When Co$_{5}$O$_{8}$ (space group F-43m) is calculated with r²SCAN+rVV10, the calculated energy band gap is 0.00 eV.
We ran r²SCAN on AlNbRu$_{2}$Co$_{2}$ (space group Imm2) and found that its calculated energy band gap is 0.00 eV.
When InWN$_{3}$ (space group Pmc2$_{1}$) is calculated with HSE, the calculated energy band gap is 1.73 eV.
We ran SCAN0 on CrSCl (chromium sulfide chloride) (space group P3m1) (under 6 GPa) and found that its calculated energy band gap is 3.85 eV.
We ran GW (G0W0 from r²SCAN) on NaLiGeTeO$_{6}$ (space group R3) ((0001) in-plane biaxial strain of -1%) and found that its calculated energy band gap is 6.49 eV.
When MnRh2Cu6 (space group C2/m) is calculated with r²SCAN, the calculated energy band gap is 0.00 eV.
We ran GW (G0W0 from r²SCAN) on Cu$_{4}$Zr$_{2}$Te$_{5}$S (space group Cm) and found that its calculated energy band gap is 0.65 eV.
We ran HSE on WTa$_{2}$Si$_{2}$C$_{5}$ (space group R3m) and found that its calculated energy band gap is 0.00 eV.
When K$_{3}$TaSeTe$_{3}$ (space group R3m) is calculated with HSE, the calculated energy band gap is 2.06 eV.
We ran r²SCAN0 on RbAlS$_{2}$ (space group Ama2) and found that its calculated energy band gap is 5.17 eV.
We ran HSE on Ir2Ga5 (space group C2/c) (-1% uniaxial strain along [010]) and found that its calculated energy band gap is 0.00 eV.
We ran LAK on NaNbSe$_{2}$ (space group P-6m2) and found that its calculated energy band gap is 0.65 eV.